First-principles data

We ran DFT-PBE on Ti3Ta5Ru8 (space group Pm-3m) and found that its shear modulus is 37.5 GPa and its E is 107 GPa.
We ran DFT-PBE on Hf3Ga9Ge2 (space group P4/mmm) and found that its density ρ is 8.65 g/cm³, its decomposition energy (negative if stable) is 68 meV/atom, its atomization energy per atom is 3.85 eV/atom and its DOS(E_F) is 0.35 per eV per atom.
When LuZn4 (space group I4/mmm) is calculated with DFT (r2SCAN), the formation energy from the elements is -0.3 eV/atom.
We ran DFT (r2SCAN) on ordered In0.2Al0.8P (space group R3m) and found that its magnetization M is 0.0 μ_B/atom.
When Fe2SnS4 (space group Cmmm) is calculated with DFT (r2SCAN), the magnetization M is 0.0 μ_B/atom.
When Rb2HgPdF6 (space group P21/c) is calculated with DFT (r2SCAN), the cell volume per atom is 17 Å³ per atom.
When LiScF4 (space group I-4m2) is calculated with DFT (r2SCAN), the magnetization M is 0.0 μ_B/atom.
We ran DFT-PBE on witherite (barium carbonate) and found that its formation energy from the elements is -2.3 eV/atom. Experimentally, BaCO3 (Pnma) has a formation enthalpy of -1219 kJ/mol, or -2.527 eV/atom (witherite, 298 K).